Calculated properties

formula, system, method, remark, nuclear quadrupole coupling constant C_Q of ⁶⁷Zn [MHz], quadrupolar asymmetry parameter ηQ
low-density a-InGaZnO4 model with ρ = 4.75 g·cm⁻³, "Zn atom (bonded to 4 O; 3.54 Å from the defect) at an O vacancy (charge 0; the missing O was bonded to 1 In, 1 Ga and 1 Zn; nearest metals In at 1.5 Å, Zn at 1.7 Å, Ga at 2.7 Å, Zn at 2.9 Å and Zn at 3.5 Å)", r2SCAN, such values missed their lab check; a learned potential made the glass; includes a lasting rearrangement of the glass, -26.0, 0.32